Computed values

| formula | space group | method | volume-normalised absorption cross-section of a small spherical particle in water over 400–700 nm [μm²/μm³] | volume-normalised absorption cross-section of a small spherical particle in water over 700–1350 nm [μm²/μm³] |
|---|---|---|---|---|
| Sn4Bi2Sb | R-3m, no. 166 | r²SCAN+rVV10 | 4.1 | 1.1 |
| MgIn(BO3)2 | R-3 | DFT (r2SCAN) | 7.7 | 12 |
| RbEuS2 | R-3m, no. 166 | r²SCAN+rVV10 | 5.5 | 5.7 |
| Y4Ir3Ag | R-3m, no. 166 | DFT (r2SCAN) | 23 | 5.2 |
| ZrNiPtIn | F-43m, no. 216 | DFT (r2SCAN) | 14 | 8.6 |
| HfZrTiAg | P4mm, no. 99 | DFT (r2SCAN) | 16 | 3.2 |
| Y4Rh9Ga5 | R-3m, no. 166 | DFT (r2SCAN) | 19 | 4.1 |
| SrCaCuGe2Si | Fmmm | DFT (r2SCAN) | 11 | 5.5 |
| Co2WAl | P4/mmm, no. 123 | DFT (r2SCAN) | 11 | 4.5 |
| Ag5SiS4 | Pmmn, no. 59 | DFT (r2SCAN) | 7.5 | 3.5 |
| CuAl2 | Pnma, no. 62 | DFT (r2SCAN) | 7.2 | 2.5 |
| CaAgO2 | Cmme | DFT (r2SCAN) | 43 | 4.3 |
| Cu2GeSe4 | I-42m | DFT (r2SCAN) | 12 | 27 |
| LaMgAuGa | F-43m, no. 216 | DFT (r2SCAN) | 20 | 3.7 |
| LaPdPtZn | R3m, no. 160 | DFT (r2SCAN) | 17 | 5.7 |
| SrPd3Sn2 | P6/mmm | DFT (r2SCAN) | 23 | 8.7 |